Computed values

r²SCAN gives Ga migration by the vacancy mechanism in Ni3Si (Pm-3m) (on Ni's site, paired with a vacancy of Ni) a gallium Bader net charge in the minimum-energy state of 0.39 e, a m_Ga, lowest-energy state of 0 μB, a relaxation volume in the lowest-energy state of 0.7 Å^3, a shortest Ga–Ni interatomic distance in the most stable configuration of 2.37 angstrom and a shortest Ga–Si interatomic distance in the most stable configuration of 2.57 angstrom. r2SCAN on r2SCAN+rVV10 geometries predicts that a surface Ga atom (bonded to 3 N, and to O of the adsorbate; 1.6 Å below the adsorbate-free surface's top heavy atom) beside reacted MoO2Cl2 (turned into Cl2FMoO2 (with F from the slab, on F and Ga)) on GaN(10-10), with one F on each top Ga and one H on each top N (surface coverage 1.01 nm⁻²) (remark: other products may be lower) has an initial-state Bader charge of Ga (no core hole) of 1.72 e and a Bader charge on Ga in the core-hole state, including the charge of the hole of 2.07 e. r²SCAN gives a vacancy of P in zinc-blende GaP (F-43m) (charge +3, atom: Ga with 3 P at 2.29 Å, 2.9 Å from the defect) a ground-state partial charge on gallium from Bader analysis of 0.74 e and a change in Ga Bader charge relative to the perfect crystal of -0.06 e. r2SCAN on r2SCAN+rVV10 geometries gives a surface Ga atom (bonded to 3 As, and to O of the adsorbate; 0.2 Å below the adsorbate-free surface's top heavy atom) beside the adsorbed product of the step H2O → OH* + H* (H2O dissociates at a bond to H) on bare GaAs(110) (coverage 0.74 per nm²) (remark: the product may have lower forms) an initial-state Bader charge of Ga (no core hole) of 1.07 e and a Bader charge on Ga in the core-hole state, including the charge of the hole of 1.11 e. r²SCAN gives vacancy-assisted Ga migration in RuTi (Pm-3m) (substitutional on the Ru site, paired with V_Ru) a gallium Bader net charge in the minimum-energy state of -0.99 e, a m_Ga, lowest-energy state of 0 μB, a relaxation volume in the lowest-energy state of -1.6 Å^3, a shortest Ga–Ti interatomic distance in the most stable configuration of 2.68 angstrom and a shortest Ga–Ru interatomic distance in the most stable configuration of 3.01 angstrom. r²SCAN gives Ga on Ta's site in amorphous Ni50Ta50 (mean over sites) (remark: a learned potential made the glass) a Q_B(Ga) of -0.26 e, a Bader atomic volume of Ga of 14.6 Å^3, a magnetic moment of Ga of 0 μB and a nearest-neighbor distance of Ga of 2.38 angstrom. r²SCAN predicts that vacancy-assisted Ga migration in MoC (P-6m2) (substitutional on the Mo site, paired with V_Mo) has a Bader atomic charge of gallium in the transition-state configuration of 1.14 e, a magnetic moment of Ga at the transition state of 0 μB, a transition-state relaxation volume of 1.6 Å^3, a minimum Ga-C distance at the transition state of 2.22 angstrom and a minimum Ga-Mo distance at the transition state of 2.79 angstrom. r²SCAN predicts that Ga_i diffusion in TaC (Fm-3m) has a gallium Bader net charge in the minimum-energy state of -0.54 e, a m_Ga, lowest-energy state of 0 μB, a relaxation volume in the lowest-energy state of 20.1 Å^3, a shortest Ga–C interatomic distance in the most stable configuration of 1.91 angstrom and a shortest Ga–Ta interatomic distance in the most stable configuration of 2.42 angstrom. r²SCAN gives a Ga-for-Ti substitution (Ga_Ti) in Ti3SiC2 (P6_3/mmc) (lowest-energy inequivalent site) a net Bader charge of gallium of 1.02 e, a local magnetic moment on Ga of 0 μB, a relaxation volume ΔV_rel of 1.1 Å^3 and a shortest gallium-carbon distance of 2.08 angstrom. r²SCAN predicts that Ga migration by the interstitial mechanism in V2N (P-31m) has a Bader atomic charge of gallium in the transition-state configuration of -0.39 e, a magnetic moment of Ga at the transition state of 0 μB, a transition-state relaxation volume of 14.5 Å^3, a minimum Ga-V distance at the transition state of 2.14 angstrom and a minimum Ga-N distance at the transition state of 2.54 angstrom.